Calculated properties

Within r2SCAN+rVV10, one triplet O2 molecule in BPSG with an atomic ratio B:P:Si = 3:2:14 (modeled as Si28B6P4O75) (at one cell's bottleneck, in a ring of 9 Si, 2 B and 11 O atoms, centred 2.05 Å from the nearest atom of the undisturbed glass, closest contact O to B 2.48 Å, at the transition state) (remark: the glass is a bond-switching model; the search can miss sites where the gas takes an electron or reacts) is found to have a Bader charge of the molecule of -0.05 e, a share of the free molecule's spin that stays on it of 0.98, a bond length in the molecule of 1.226 Å, a largest displacement of an atom of the glass of 0.77 Å and a strain energy of the glass of 0.50 eV.
The reaction C (second layer) + Ge (top layer) → C (top layer) + Ge (second layer) (direct exchange between the top two layers; the two bonded atoms swap places directly, with no adatom or vacancy to help) on H-covered Ge(001)-2×1 (2.56 nm² cell) was studied in HSE06-D3(BJ)//r2SCAN+rVV10 (remark: not checked against measurements), where its reaction energy equals -0.96 eV.
the gas-phase ligand-exchange reaction NbF5 + Si2H6 → NbHF4 + SiH3SiH2F was studied in ωB97M-V//ωB97X-D3(BJ) (remark: not checked against measurements), where its activation enthalpy at 298 K (from separated reactants, singlet path) equals 70.1 kJ/mol.
The etch step *AlCl2 + Cl2(g) → *AlCl2-Cl + Cl (on 1 Al and 1 N) (Cl2 splitting its Cl-Cl bond; once the site has reacted with 2 Cl2) on bare AlN(10-10) (0.93 nm² cell) was studied in r2SCAN+rVV10 (remark: not checked against measurements; a barrierless path may exist; a higher saddle may lie on the way; a lower path may exist; the saddle covers only a later part of the step), where its activation barrier (from the start of the path) equals 0.13 eV and its transition-state energy (relative to the separated reactants) equals -3.19 eV.
the aqueous reaction CH3C(O)OOH + H10OSi5 (SMILES O[SiH]1[SiH2][SiH2][SiH2][SiH2]1) → CH3COOH + H10O2Si5 (SMILES O[SiH]1O[SiH2][SiH2][SiH2][SiH2]1) (1 mol dm⁻³ in pure water, undissociated forms, no explicit solvent) was studied in ωB97M-V/C-PCM//B3LYP-D4 (remark: checked against only a few measurements), where its Gibbs energy of reaction at 25 °C equals -528.2 kJ/mol.
the aqueous complexation reaction [Co(H2O)6]³⁺ + HO2⁻ = [Co(HO2)(H2O)5]²⁺ + H2O (ligand, in any protonation state: peroxide) was studied in PBE0-D3(BJ)/SMD//B3LYP-D4 with 12 explicit outer waters (remark: the same calculation in ωB97M-V/SMD missed its lab check; the method's mean absolute error on like measurements is 2.2 log units; a ligand is largely a radical, so the oxidation state is only formal), where its log10 of the binding constant at 25 °C equals 22.5.
Within transition-state theory with Eckart tunneling on ωB97M-V//ωB97X-D3(BJ), the gas-phase oxidative addition PtCl2(CO)2 + SiH2Cl2 → PtH(SiHCl2)Cl2(CO)2 (remark: this method missed its lab check on rates; may be far slower at low pressure) is found to have a log10 of the reaction probability per collision (100 °C, high-pressure limit) of -17.5, a log10 of the reaction probability per collision (200 °C, high-pressure limit) of -14.9, a log10 of the reaction probability per collision (300 °C, high-pressure limit) of -13.2 and a log10 of the reaction probability per collision (400 °C, high-pressure limit) of -12.0.
A nearest-neighbor Si(Ga)–Si(Ga) pair in monoclinic InGaZnO4 (No. 10) (Ga and Zn ordered in rows, charge +2, Ci but nearly C2h symmetry, local vibrational mode: the 6th highest of 8) was studied in r2SCAN, where its share of the mode's kinetic energy (on an O 1.66 Å from the defect's Si, the higher in share of 2 such) equals 0.36, its share of the mode's kinetic energy (on an O 1.66 Å from the defect's Si, the lower in share of 2 such) equals 0.35, its share of the mode's kinetic energy (on the other of the defect's two Si) equals 0.13 and its share of the mode's kinetic energy (on one of the defect's two Si) equals 0.13.
Within r2SCAN+rVV10, MoO2Cl2 adsorbed on a full inhibitor layer of benzotriazole (bound by benzotriazole + NH2* → C6H4N3* + NH3; 3.4 per nm²), less one molecule per cell, on amorphous Si3N4 with 4.3×10¹⁴ cm⁻² NH2 and 4.3×10¹⁴ cm⁻² NH (in-plane cell area 1.16 nm²) (remark: one patch of a glass that a learned potential made; the slab has a lower form) is found to have a shortest distance from the molecule's Cl to the surface's H of 2.42 Å, a shortest distance from the molecule's Mo to an inhibitor's N of 2.25 Å, a height of the precursor's Mo above the undisturbed layer's top heavy atom of -3.3 Å and a net Bader charge of the adsorbed molecule of -0.20 e.
gaseous TaCl3Br2 (name: dibromotrichlorotantalum) was studied in PBE0-D3(BJ)//ωB97X-D3(BJ) (remark: not checked against measurements), where its vertical ionization energy equals 10.34 eV, its adiabatic ionization energy (the cation is rearranged) equals 9.37 eV, its vertical electron affinity equals 2.34 eV, its adiabatic electron affinity equals 2.59 eV and its anion vertical detachment energy equals 2.83 eV.
Within ωB97M-V//ωB97X-D3(BJ), the gas-phase dissociation ZnMe⁻ → Zn + CH3⁻ (remark: not checked against measurements) is found to have a dissociation energy at 0 K of 1.40 eV.
gaseous Si3Cl8⁺ (doublet, cation of: octachlorotrisilane) was studied in ωB97X-D3(BJ), where its least positive Hirshfeld charge on one Cl atom equals 0.01 e, its most positive Hirshfeld charge on one Cl atom equals 0.02 e, its least positive Hirshfeld charge on one Si atom equals 0.23 e, its most positive Hirshfeld charge on one Si atom equals 0.32 e, its lowest Hirshfeld spin population on one Cl atom equals 0.03 and its highest Hirshfeld spin population on one Cl atom equals 0.08.
Within RPBE//r2SCAN+rVV10, the etch step *HfF4 + *O + HF(g) + H2O(g) → *HfF4-F + *O-H + H2O(g) (HF splitting its H-F bond over HfF4 and O, with H2O as the proton's relay) on amorphous HfO2 with 6.7 F per nm² (at a site where one Hf atom starts bonded to O at 1.96, O at 2.03, O at 2.03, F at 2.16, F at 2.18, F at 2.25, F at 2.43 Å, 1.19 nm² cell) (remark: not checked against measurements; one patch of a glass that a learned potential made; one site of one small amorphous model; the surface is metastable, as it has a lower form) is found to have a co-adsorption energy of both molecules before reaction (negative if bound) of -0.63 eV.
the gas-phase dissociation C5F10O → i-C3F7 + CF3CO (parent molecule: perfluoro(3-methyl-2-butanone)) was studied in PBE0-D3(BJ)//ωB97X-D3(BJ) (remark: not checked against measurements), where its bond dissociation energy at 0 K equals 3.08 eV.
Within LAK, orthorhombic SrAu2In2 (No. 62) (r2SCAN-optimized geometry with lattice parameters b < a < c) is found to have a mean Fermi velocity of 6.18 ×10⁵ m/s.
gaseous tBuCHO (name: 2,2-dimethylpropanal) was studied in binary-encounter-Bethe (BEB) theory on Hartree-Fock orbitals with an ωB97M-V threshold (remark: not checked against measurements), where its total electron-impact ionization cross section at 70 eV equals 13.3 Å², its total electron-impact ionization cross section at 100 eV equals 13.3 Å², its total electron-impact ionization cross section at 200 eV equals 10.8 Å², its total electron-impact ionization cross section at 500 eV equals 6.43 Å² and its total electron-impact ionization cross section at 1000 eV equals 3.92 Å².